Cs2HfF6 in P-3m1 was studied in PBE, where its total (electronic + ionic) dielectric constant equals 9.2.

YScP2O8 in I-4m2 was studied in PBEsol, where its total (electronic + ionic) dielectric constant equals 11.1.